First-principles data

MgO [Fm-3m], N on O's site next to a vacancy of O, charge -1; DFT-r2SCAN (remark: leaves out electrons in basins with no nucleus); mean QTAIM charge q(O) of 2 atoms 3.9 Å from the centre of the defect: -1.69 e; Bader charge on a single O atom at 4.5 Å from the defect centre: -1.69 e
a-Al2O3 (7.2 OH/nm²), reaction MoO2Br2 → MoO2Br* + Br*, 1.11 nm² of surface per supercell; optB88-vdW//r2SCAN+rVV10 (remark: r2SCAN+rVV10 missed its lab check on barriers; includes a surface proton's move; one patch of a glass that a learned potential made; other bonds change too; the slab has a lower form); Ea from the adsorbed state: 1.28 eV
tetragonal (P42/nmc) Hf0.5Zr0.5O2 with Sc on 6.25% of the cation sites and W on 3.12% of the cation sites, stress-free, one quasi-random Zr15Hf14Sc2WO64 cell; r2SCAN+rVV10 (remark: not checked against measurements); mean high-frequency relative permittivity: 4.97
unsupported 6-cation-layer slab model of the rutile (P42/mnm) TiO2 (101) surface, 2×1 cell, with 1 × (O replaced by 2 F) on each face per 50 Å² cell; r2SCAN+rVV10 (remark: the same calculation in HSE06 missed its lab check; the k-mesh can miss a band edge); mean bulk-based ionization potential (IP) of the top and bottom surfaces: 7.65 eV